Task: estimate the HSE06-D3//r2SCAN+rVV10 result for F2 on hydroxylated m-HfO2(-111) (2.3 terminal OH, 2.3 bridging OH, 2.3 H2O per nm²) (non-dissociative adsorption, θ = 0.76 nm⁻²) (remark: not checked against measurements; at best metastable, as a reacted form is lower in r2SCAN+rVV10).
Answer: adsorption energy (negative if bound) 0.09 eV

Q: What does rev-vdW-DF2//r2SCAN+rVV10 give for Hf(OiPr)4 adsorbed on α-cristobalite SiO2(101) with 2.4 OSiMe3 and 2.4 OH per nm² (non-dissociative adsorption, θ = 0.61 nm⁻²) (remark: not checked against measurements; one of several forms of this termination; counts from the monomer, though the vapour can be largely dimers)?
A: The adsorption energy (negative if bound) is -0.76 eV.

Q: What does r2SCAN+rVV10 give for GaMe3 adsorbed on fluorinated α-Al2O3(0001), with 15.3 bridging F per nm² (non-dissociative adsorption, θ = 0.73 nm⁻²) (remark: not checked against measurements)?
A: The adsorption energy (negative if bound) is -0.40 eV.

Task: estimate the RPBE-D3//r2SCAN+rVV10 result for octafluorocyclobutane adsorbed on Si(100)-(2×1), with one Cl on each dimer atom (non-dissociative adsorption, θ = 0.85 nm⁻²) (remark: not checked against measurements).
Answer: adsorption energy (negative if bound) -0.14 eV